Simulation summary

[HSE06] cubic Mg2NF (Fd-3m, No. 227): median optical transition energy E_med = 9.628 eV
[vdW-DF2] cubic Mg4Se3O (Pm-3m, No. 221): median optical transition energy E_med = 5.835 eV
[PBEsol] monoclinic Y2LuScS6 (C2/m, No. 12): median optical transition energy E_med = 4.788 eV, energy of mixing ΔE_mix (reference states: YLuS3 and YScS3, both in space group Cmcm) = 0.761 meV/atom
[PBEsol] monoclinic Ba4Sn3TeS12 (Pm, No. 6): median optical transition energy E_med = 4.577 eV, energy of mixing ΔE_mix (reference states: BaTeS3 and BaSnS3, both in space group Pnma) = 11.56 meV/atom
[ωB97X] rhombohedral PbHfO3 (lead hafnate) (R-3c, No. 167) (remark: doubtful: the step to a band edge, which was taken from another method's bands, may not hold here): median optical transition energy E_med = 12.65 eV
[mTASK] monoclinic Zn2SbPI2 (Pm, No. 6): median optical transition energy E_med = 5.926 eV
[HSE06] monoclinic Pb2MgCdSn2Se6 (C2, No. 5): median optical transition energy E_med = 3.358 eV, energy of mixing ΔE_mix (reference states: PbCdSnSe3 and PbMgSnSe3, both in space group Imm2) = -0.673 meV/atom
[N12] tetragonal ordered Cd0.2Mg0.8O (I-4, No. 82): median optical transition energy E_med = 8.130 eV